Simulation summary

crystal, space group, case, method, electron affinity χ [eV]
Ca₆ZrSe₈, Fm-3m, "(210) facet, terminated by Se over Ca₄Se₂, from the bulk band edges", r2SCAN+rVV10, 3.10